First-principles data

In₄SbAs₃Sn₄S₄ (space group R3m) by DFT-r2SCAN → lattice parameter along the a axis 9.388 Å, length of lattice vector c 17.79 Å, ρ 5.168 g/cm3, mean nearest-neighbour distance 2.660 Å